DFT results

Compound  Symmetry  Theory  Tuned fraction of short-range exact exchange [%]  Mean-square spread of the Wannier orbital chosen for optimal tuning [Å²]
orthorhombic KBaNbS₄  Pnma, no. 62  an optimally tuned hybrid (PBE-based)  27.7  2.28
monoclinic LiGa₅S₈  C2, no. 5  an optimally tuned hybrid (PBE-based)  31.7  1.91